- Mo4Cr3 (I4/mmm), (100) surface, 6.0 Å film: DFT (LDA) density of electronic states g(E) within roughly 0.2 eV on either side of the Fermi level 1.311 states/eV per atom
- Ta5Pd (P4/mmm), (110) surface, 9.3 Å film: DFT (LDA) (remark: doubtful: it includes the strain energy of another functional's geometry) surface energy 2.8 J/m2